DFT results

Task: estimate the r2SCAN result for the (100) surface of Nb8 Ta1 (I4/mmm) (4.9-Å-thick slab).
Answer: work function 3.58 eV

Task: estimate the r2SCAN result for the (010) surface of In3 S2 Se2 (C2/m) (3.9-Å-thick slab).
Answer: work function 5.57 eV

Q: What does HSE06 give for a film with its surfaces parallel to the (010) planes of Ag1 Pd8 Zn2 (roughly 10 angstroms thick, using the ordered phase's crystallographic axes)?
A: The work function is 4.86 eV.

Task: estimate the HSE06 result for the (11-20) surface of Ba1 Co1 La2 (R3m) (6.1-Å-thick slab).
Answer: work function 2.26 eV